DFT results

compound  system  functional  remark  result
polar orthorhombic (Pca21) ZrO2 with Er on 6.25% of the cation sites and compensating vacancies on 1.56% of the O sites  (111) film at +2% biaxial strain, one quasi-random Zr30Er2O63 cell, single domain, axis 1 the long one and 3 along the polarization as counted from fluorite  r2SCAN  not checked against measurements  elastic stiffness coefficient c44 (Voigt notation) 71 GPa; elastic stiffness coefficient c55 (Voigt notation) 42 GPa; elastic stiffness coefficient c66 (Voigt notation) 82 GPa
Mn_5 cluster on the bare TiN(111) surface with Ti as the outermost layer  lowest-energy non-flat-lying structure  PBEsol  the slab's magnetism may be an artefact  minimum intra-cluster Mn-Mn bond length 2.34 Å; shortest bond length to surface Ti 2.49 Å; Bader charge transfer from the cluster to the support (positive when the cluster loses electrons) -1.79 e; Σm_Hirshfeld over the cluster atoms (spin only) 9.4 μ_B; energy to detach the cluster from the support with its shape held frozen (positive if bound) 10.71 eV
Si_3≡Si• defect near the interface of the HfO₂/SiO₂/Si(001) stack  0.6 Å into the Si from interface 4, the lower (001) face of Si against SiO2, total charge 0, reaction: Si• + H2 → Si-H + H  RPBE  one path at one site in one model; the released atom ends up bonded, not free; an end point may not be fully relaxed; the same calculation in HSE06 missed its lab check  initial-state energy relative to the isolated neutral dangling bond and gas-phase H₂ 0.60 eV; E(separated products) − E(separated reactants) 1.50 eV
amorphous-phase InGaZnO₄  O atom (bonded to 1 Ga and 2 Zn; 2.69 Å from the defect) at interstitial H (charge -1; as a hydroxyl; nearest metals Zn at 2.6 Å, Zn at 2.7 Å, In at 2.7 Å, In at 2.9 Å and Zn at 3.4 Å)  r2SCAN  such values missed their lab check; a learned potential made the glass; it may ionize in a larger cell; metals trap two of the electrons, and in HSE06 such forms are almost never as stable as charge +1  ¹⁷O quadrupole coupling constant (C_Q) 3.93 MHz; electric-field-gradient (EFG) asymmetry η 0.26
amorphous SiO2 with 4.1 OH per nm²  reaction C2H2N3* + H* → triazole at a full inhibitor layer of 1,2,4-triazole (bound by triazole + OH* → C2H2N3* + H2O; 3.4 per nm²), 1.45 nm² cell  transition-state theory on optB88-vdW//r²SCAN+rVV10  r2SCAN+rVV10 missed its lab check on layers' densities and losses; a lower path may exist; one patch of a glass that a learned potential made; the products lie above the transition state; the slab has a lower form  Arrhenius activation energy in the forward direction at 250 °C 0.97 eV; log10 k_fwd (k_fwd in s⁻¹) at 250 °C 3.2
gas-phase reaction Zr(NEtMe)(OMe)3 → Zr(NHMe)(OMe)3 + C2H4  -  transition-state theory on PBE0-D3(BJ)  not checked against measurements  log10 k∞ (s⁻¹) at 200 °C -16.4; log10 k∞ (s⁻¹) at 300 °C -11.1; log10 k∞ (s⁻¹) at 400 °C -7.3
isolated Mo adatom on Co(0001) with 25% Ti in the top layer  -  RPBE  the added element's arrangement is assumed  adatom–surface-atom exchange energy 0.387 eV
O(2×2)/Ru(0001) surface with hcp-site O at 1/4 ML coverage  surface Ru atom (bonded to O and 9 Ru, and to Cl of the adsorbate; 1.1 Å below the adsorbate-free surface's top heavy atom; one of 2 alike) beside the adsorbed product of the step MoO2Cl2 → MoO2Cl* + Cl*, surface coverage 0.99 nm⁻²  r²SCAN on r²SCAN+rVV10 geometries  the product may have lower forms  ground-state QTAIM charge of Ru 0.34 e; QTAIM charge of Ru in the presence of the core hole, including the hole's charge 0.02 e